DFT results

The (Si_Ga–Li_Zn) defect complex in InGaZnO4 [P2/m] (Ga and Zn ordered in rows, charge +1, spin 1/2, about C1 symmetry, nucleus: In with 6 O at 2.15 to 2.25 Å, 3.11 Å from the atom with the most spin) was studied in HSE06 hybrid DFT (remark: the isotropic part lacks core polarization), where its A(¹¹⁵In) principal value (smallest in magnitude) equals -14.0 MHz, its principal ¹¹⁵In hyperfine coupling constant of intermediate magnitude equals -14.5 MHz and its A(¹¹⁵In) principal value (largest in magnitude) equals -15.9 MHz.